compound	case	functional	remark	mh* (harmonic average over directions) [m_0]
cubic cerium dioxide	+2% biaxial strain in the (111) plane	DFT-LDA	doubtful	1.382